First-principles data

crystal & system & method & remark & average ICOHP of the intact C–C back bonds before surface modification, for a lifted surface C that binds 1 added Br [eV] & ICOHP averaged over the remaining back bonds to C after the modification step, for a lifted surface C bonded to 1 of the added Br atoms [eV] \\
\hline
diamond(100)-(2×1), with one H on each dimer atom, after replacing 11.9 H per nm² by Br & periodic surface cell, 1.01 nm² in area & r2SCAN+rVV10 & a rebuilt layer, which a real surface needn't reach; from a provisional projection & -10.65 & -15.17 \\